Calculated properties

formula, space group, system, theory, remark, result
ordered La₃GeSe₀.₅S₁.₅, "C2, monoclinic", -, HSE06, -, density of states within about 0.4 eV of the Fermi energy 0.279 states/eV per atom; energy relative to the composition-weighted average of La₃GeSe₂ and La₃GeS₂ in their Immm forms 2.841 meV atom⁻¹
RuHfI₆, "P3̄1m, trigonal", "(0001) biaxial strain, ε = +1.5%", PET-MAD-S 1.6+D3(BJ) (machine-learned potential), -, total energy per atom referenced to zero strain 1.488 meV atom⁻¹; ⟨σ∥⟩ (tension positive) 0.430 GPa
Zr2PtS6, P-3m1, +3% uniaxial strain along [1-100], HSE06+D3, -, calculated E_gap 1.28 eV
Cd₄BeSe₂Te₃, "Cm, monoclinic", -, PBEsol, without LO-TO splitting, highest Γ-point phonon frequency 476 cm^-1